DFT results

[PBE+D3(BJ)] In2TeSe (R3m), neutral Te vacancy, 28-atom cell: calculated widest band gap in the vicinity of the Fermi level = 0.463 eV, calculated HOMO-LUMO gap = 0.463 eV
[GGA-PBE] ZnMgSiO4 (Imma): electron effective mass m* = 0.33 m₀
[SevenNet-0 (machine-learned potential)] YScAlN3 (P3m1): atomic volume = 12 Å³ per atom
[PET-OMat-S (machine-learned potential)] cubic MgRbH3, V_H (q = 0) center, vs. pure elements, 40 atoms/cell: formation energy E_f = 1.2 eV
[PBEsol+U] Ti4Ca2SrBaO12 (I4/mmm) (remark: doubtful: it includes the strain energy of another functional's geometry): enthalpy of mixing ΔH_mix from the P4/mmm end members BaCaTi2O6 and SrCaTi2O6 = 1.829 meV per atom
[GFN1-xTB (tight binding)] Si3C (P-4m2), P_Si center (next to 2 C), 8.33% P-doped: DOS within ~0.4 eV of E_F = 0.189 states/eV per atom
[PET-OMat-S (machine-learned potential)] CrMo3N4 (10-10) surface (P-3m1), 7.4 Å slab: γ_surf = 1.7 J/m^2
[MACE-MPA-0 (machine-learned potential)] NiAlCu12Ti2 (Fmm2): v_t (polycrystal) = 2.468 km s⁻¹, Debye temperature Θ_D from the average sound velocity = 355.1 K
[GGA-PBEsol] LiHF2 (R-3m): calculated band gap E_g = 8.1 eV
[DFT-LDA] ZnCdSe2 (R3m): atomic volume = 24 Å³ per atom
[GGA-PBEsol] W3Ta2N5 (P-6m2): DOS within ~0.4 eV of E_F = 0.371 states/eV per atom
[GGA-PBE] TiP2S6 (Fdd2), Ti_i (q = 0) center, supercell size: 36 atoms: net μ_spin per cell = 1.904 Bohr magnetons, maximum site-projected spin moment = 1.012 Bohr magnetons
[PBE+D3(BJ)] GaInSeTe (P-6m2), I_Te center, 1-in-8 replacement: unit-cell parameter a = 4.051 angstrom, c-axis length = 16.63 angstrom, average nearest-neighbor distance at the 3-coordinate dopant site = 2.968 angstrom, change in average atomic volume = 0.606 %
[PBE+D3(BJ)] BiSbSeTe2 (C2/m), free-standing 2D crystal, 2 monolayers: VBM depth below vacuum = 4.9 eV
[optB88-vdW] Ir3V (100) surface (I4/mmm), 9.5 Å slab: WF = 4.6 eV
[DFT-LDA] diamond cubic Si (111) surface (Fd-3m), 12.6 Å slab, dangling bonds saturated with H: surface energy γ relative to the bulk crystal and gas-phase H2 = 0.118 J/m^2
[PET-MAD-S 1.6+D3(BJ) (machine-learned potential)] Ga5AlP5As (Pm): bulk modulus = 79 GPa
[GGA-PBE] Mo2W3, film with its surfaces parallel to the (100) planes, slab thickness ca. 13 Å, Miller indices {211} in the underlying cubic lattice, Nb substitution at the outermost W positions: average nearest-neighbour interatomic distance = 2.699 angstrom, vertical distance between the top and bottom atoms = 11.49 angstrom, d_NN between a substituted site and the rest of the film = 2.647 angstrom
[GGA-PBE] AlIn2Cu3O6 (C2/m): separation of the closest pair of atoms = 1.860 angstrom
[HSE03] GeAsSe, In_Ge center (site 2 of 2) in a sheet, 1-in-8 replacement (remark: doubtful): calculated HOMO-LUMO gap = 0.264 eV, net μ_spin per cell = 1 Bohr magnetons
[WC] Sn3Si2GeO12 (P1) (remark: doubtful: it includes the strain energy of another functional's geometry): enthalpy of mixing ΔH_mix from the P2 end members SnSiO4 and SnGeO4 = 2.846 meV per atom
[GGA-PBEsol] ZrHfN2 (11-20) surface (P-6m2), 9.4 Å slab: γ_surf = 2.8 J/m^2
[r2SCAN meta-GGA] W2NbTaS8 (Pmm2), Bi_S center (next to 1 Ta and 2 W), 12.5% Bi-doped: DOS within ~0.4 eV of E_F = 0.360 states/eV per atom
[GGA-PBEsol] ZnHgCdTe3, film with its surfaces parallel to the (010) planes, film thickness ca. 9 Å, Miller indices {100} referred to the underlying tetragonal lattice: VBM depth below vacuum = 5.1 eV